DFT results

PBEsol predicts that Sc2Zr2BiSb (I4mm) has a density of states within about 0.2 eV of the Fermi level of 0.965 states/eV per atom.
SCAN+rVV10 gives In2AlNSb2 (I-4m2) a density of states within about 0.2 eV of the Fermi level of 0.234 states/eV per atom.
vdW-DF-cx predicts that LaPtIrP2 (I-4m2) has a density of states within about 0.2 eV of the Fermi level of 0.663 states/eV per atom.
r²SCAN+SOC gives SrNb2Cu2 (I4/mmm) (on the lattice of SrNb2Ir2) a density of states within about 0.2 eV of the Fermi level of 1.500 states/eV per atom.
r²SCAN+SOC gives InZnAs2 (P2/m, monoclinic) (using the InAuAs2 cell parameters) a density of states within about 0.2 eV of the Fermi level of 0.429 states/eV per atom and a mean Fermi velocity of 7.220 10⁵ m/s.
GAM gives In3Al2P2Bi3 (R3m) a density of states within about 0.2 eV of the Fermi level of 0.170 states/eV per atom.
r2SCAN gives Cu3Si (P63/mmc, hexagonal) a density of states within about 0.2 eV of the Fermi level of 0.250 states/eV per atom and an energy relative to the I4/mmm structure of -11.66 meV/atom.
LDA gives Ti2CuAl5 (P4/mmm, tetragonal) a density of states within about 0.2 eV of the Fermi level of 0.951 states/eV per atom.